Calculated properties

Formula, Space group, System, Theory, Result, observed
Ti5Nb3, "Pmm2, #25", -, r2SCAN, shear modulus 31 GPa; Young's modulus 87 GPa, -
BaZn2O3, "Cmc2_1, #36", "neutral missing oxygen atom (v_{O}), under oxygen-rich conditions", r2SCAN, formation energy 4.22 eV, -
NbAl2, P63/mmc, (10-10) surface, r2SCAN, work function 4.38 eV, -
β-As2Te3, -, -, QSGW, least direct gap by QSGW 0.34 eV, "As2Te3 (monoclinic, C2/m): band gap 1.0 eV (0 K)"
TbMgNi, "Cmcm, #63", -, r2SCAN, density 6.33 g/cm³; energy above competing phases -10 meV/atom; states at Fermi level 0.64 per eV per atom, -
Ca7CuV8O16, "C2/m, #12", -, r2SCAN+U, bulk modulus 153 GPa, -
K4Hf5O12, "P-3m1, #164", -, r2SCAN, electronic permittivity by r2SCAN 3.67, -
Cu3PO4, "P-3m1, #164", -, DD-r2SCANH with spin-orbit coupling, excess of the least direct gap over the band gap by DD-r2SCANH 0.36 eV, -